First-principles data

With ωB97M-V//r2SCAN+rVV10, we obtain for the reaction Sn(C2H5)2* + 2 F* → Sn vacancy + SnF2(C2H5)2(g) at a top Sn atom (originally bonded to 5 O and 1 F) on fluorine-terminated rutile SnO₂(110) at 9.3 F nm⁻² (A = 1.29 nm² per surface cell) (remark: not checked against measurements; a state may be metastable; sensitive to the slab's thickness) an E_des(etch product) of 3.18 eV.

With RPBE//r2SCAN+rVV10, we obtain for the reaction Zr(N2H4)2* + 4 F* → Zr vacancy + ZrF4(N2H4)2(g) at a top Zr atom (originally bonded to 6 F; already out on the surface, 6.4 Å from its lattice site) on fluorinated monoclinic ZrO2(-111), with 18.0 F per nm² (in a rebuilt form of the surface, 1.33 nm² cell) (remark: not checked against measurements; includes a rearrangement of the surface; the surface has many rebuilt forms, and lower ones may exist; the surface is metastable, as it has a lower form) an E_des(etch product) of 0.30 eV.

Calculations on the reaction HfH4* → HfH4(g) at the added Hf atom (originally bonded to 6 F) on HfF4(100) with one added HfF4 unit (1.52 nm² cell) with HSE06-D3(BJ)//r2SCAN+rVV10 (remark: not checked against measurements) yield an E_des(etch product) of 3.87 eV.

Calculations on the reaction PdH2* → Pd vacancy + PdH2(g) at a top Pd atom (originally bonded to 4 Cl) on α-PdCl₂(110) slab (A = 1.55 nm² per surface cell) with rev-vdW-DF2//r2SCAN+rVV10 (remark: not checked against measurements; a state may be metastable) yield an E_des(etch product) of 3.41 eV.

Calculations on the reaction Al(HCOO)3* → Al vacancy + Al(HCOO)3(g) at a top Al atom (originally bonded to 5 F) on α-AlF3(11-20) (1.39 nm² cell) with HSE06-D3(BJ)//r2SCAN+rVV10 (remark: not checked against measurements; a state may be metastable) yield an E_des(etch product) of 5.77 eV.

With r2SCAN+rVV10, we obtain for the reaction Mn(THF)* + 2 Cl* → Mn vacancy + MnCl2(THF)(g) at a top Mn atom (originally bonded to 5 Cl) on MnCl₂(101̄4) (A = 1.58 nm² per surface cell) (remark: not checked against measurements) an E_des(etch product) of 2.81 eV.

Calculations on the reaction LaI3* → La vacancy + LaI3(g) at a top La atom (originally bonded to 8 Cl) on LaCl₃(101̄0) (A = 1.96 nm² per surface cell) with ωB97M-V//r2SCAN+rVV10 (remark: not checked against measurements; a state may be metastable) yield an E_des(etch product) of 5.53 eV.

With ωB97M-V//r2SCAN+rVV10, we obtain for the reaction Ga(CO)* + 3 F* → Ga vacancy + GaF3(CO)(g) at a top Ga atom (originally bonded to 5 F) on (011̄2) GaF₃ at the fivefold site (A = 2.01 nm² per surface cell) (remark: not checked against measurements) an E_des(etch product) of 4.90 eV.

With ωB97M-V//r2SCAN+rVV10, we obtain for the reaction ZrBr* + 3 F* → ZrF3Br(g) at the added Zr atom (originally bonded to 6 F) on β-ZrF₄(100) with one added ZrF₄ unit (A = 1.54 nm² per surface cell) (remark: not checked against measurements) an E_des(etch product) of 1.95 eV.

With HSE06-D3(BJ)//r2SCAN+rVV10, we obtain for the reaction Al(NMe3)* + 3 F* → Al vacancy + AlF3(NMe3)(g) at a top Al atom (originally bonded to 3 F and 3 O) on fluorinated α-Al₂O₃(0001), θ(F) = 10.2 nm⁻² (on a reconstructed surface, cell area 1.37 nm²) (remark: not checked against measurements; a state may be metastable; the surface has many rebuilt forms, and lower ones may exist) an E_des(etch product) of 4.35 eV.